Computed values

Q: What does Boltzmann equation in r2SCAN+U give for ZnNiF6 [P312] (temperature: 300)?
A: The orientationally averaged κ_lat at 300 K from r2SCAN is 6.67 W m⁻¹ K⁻¹.

Task: estimate the Boltzmann equation in r2SCAN result for cesium triborate [P212121] (temperature: 300).
Answer: orientationally averaged κ_lat at 300 K from r2SCAN 1.32 W m⁻¹ K⁻¹, smallest eigenvalue of the κL tensor at 300 K (r2SCAN-BTE) 0.97 W m⁻¹ K⁻¹, ratio of κL in the most conductive direction to that in the least conductive at 300 K (Boltzmann transport, r²SCAN) 1.85, ⟨Γ/ω⟩ (phonon BTE, r2SCAN, 300 K) 4.0 % and r2SCAN BTE coherent share of κ_lat at 300 K 28 %

Task: estimate the Boltzmann equation in r2SCAN result for Zn2GaSbN4 [Pc] (temperature: 300).
Answer: orientationally averaged κ_lat at 300 K from r2SCAN 53.5 W m⁻¹ K⁻¹, smallest eigenvalue of the κL tensor at 300 K (r2SCAN-BTE) 50.08 W m⁻¹ K⁻¹, ratio of κL in the most conductive direction to that in the least conductive at 300 K (Boltzmann transport, r²SCAN) 1.15, ⟨Γ/ω⟩ (phonon BTE, r2SCAN, 300 K) 0.5 % and r2SCAN BTE coherent share of κ_lat at 300 K 0.0 %

Task: estimate the Boltzmann equation in r2SCAN result for sulvanite (Cu3VS4) (temperature: 300).
Answer: orientationally averaged κ_lat at 300 K from r2SCAN 8.8 W m⁻¹ K⁻¹, smallest eigenvalue of the κL tensor at 300 K (r2SCAN-BTE) 8.78 W m⁻¹ K⁻¹, ratio of κL in the most conductive direction to that in the least conductive at 300 K (Boltzmann transport, r²SCAN) 1.00, ⟨Γ/ω⟩ (phonon BTE, r2SCAN, 300 K) 1.7 % and r2SCAN BTE coherent share of κ_lat at 300 K 1 %

Task: estimate the Boltzmann equation in r2SCAN result for Zn3GaRhO6 [R3m].
Answer: orientationally averaged κ_lat at 300 K from r2SCAN 28.74 W m⁻¹ K⁻¹

Task: estimate the Boltzmann equation in r2SCAN result for Cu2ZnSiSe4 [I-4] (temperature: 300).
Answer: orientationally averaged κ_lat at 300 K from r2SCAN 5 W m⁻¹ K⁻¹, smallest eigenvalue of the κL tensor at 300 K (r2SCAN-BTE) 4.98 W m⁻¹ K⁻¹, ratio of κL in the most conductive direction to that in the least conductive at 300 K (Boltzmann transport, r²SCAN) 1.02, ⟨Γ/ω⟩ (phonon BTE, r2SCAN, 300 K) 2.3 % and r2SCAN BTE coherent share of κ_lat at 300 K 2 %

Task: estimate the Boltzmann equation in r2SCAN result for RbCaAs [P4/nmm] (temperature: 300).
Answer: orientationally averaged κ_lat at 300 K from r2SCAN 1.6 W m⁻¹ K⁻¹, smallest eigenvalue of the κL tensor at 300 K (r2SCAN-BTE) 0.87 W m⁻¹ K⁻¹, ratio of κL in the most conductive direction to that in the least conductive at 300 K (Boltzmann transport, r²SCAN) 2.29, ⟨Γ/ω⟩ (phonon BTE, r2SCAN, 300 K) 3.2 % and r2SCAN BTE coherent share of κ_lat at 300 K 5 %

Task: estimate the Boltzmann equation in r2SCAN result for SrBiO2Br [Cmcm] (temperature: 300).
Answer: orientationally averaged κ_lat at 300 K from r2SCAN 3.35 W m⁻¹ K⁻¹, smallest eigenvalue of the κL tensor at 300 K (r2SCAN-BTE) 1.01 W m⁻¹ K⁻¹, ratio of κL in the most conductive direction to that in the least conductive at 300 K (Boltzmann transport, r²SCAN) 5.52, ⟨Γ/ω⟩ (phonon BTE, r2SCAN, 300 K) 2.3 % and r2SCAN BTE coherent share of κ_lat at 300 K 4 %

Task: estimate the Boltzmann equation in r2SCAN result for Na2Ca5I12 [C2/m] (temperature: 300).
Answer: orientationally averaged κ_lat at 300 K from r2SCAN 0.37 W m⁻¹ K⁻¹, smallest eigenvalue of the κL tensor at 300 K (r2SCAN-BTE) 0.19 W m⁻¹ K⁻¹, ratio of κL in the most conductive direction to that in the least conductive at 300 K (Boltzmann transport, r²SCAN) 2.54, ⟨Γ/ω⟩ (phonon BTE, r2SCAN, 300 K) 6.3 % and r2SCAN BTE coherent share of κ_lat at 300 K 33 %

Q: What does Boltzmann equation in r2SCAN give for ThTa2O7 [C2/m]?
A: The orientationally averaged κ_lat at 300 K from r2SCAN is 2.92 W m⁻¹ K⁻¹.

Task: estimate the Boltzmann equation in r2SCAN result for layered perovskite Rb2MgF4.
Answer: orientationally averaged κ_lat at 300 K from r2SCAN 3.44 W m⁻¹ K⁻¹

Task: estimate the Boltzmann equation in r2SCAN+U result for Sr2CoTaO6 [Fm-3m] (temperature: 300).
Answer: orientationally averaged κ_lat at 300 K from r2SCAN 7.42 W m⁻¹ K⁻¹